First-principles data

Calculations on tetragonal SnO<sub>2</sub>(100) with a cubic LaSn<sub>3</sub>(100) overlayer with r2SCAN+rVV10 with HSE06 band edges (remark: this method failed a lab check: a barrier's change between two metals on one substrate) yield an electron injection barrier of -0.669 eV and a hole injection barrier of 3.52 eV.